DFT results

Within GLLB-SC, trigonal ordered Ga₀.₅Al₀.₅N (P3m1, No. 156) (+2% uniaxial strain along [1-100], other dimensions held) is found to have a me* of 0.25 m_e.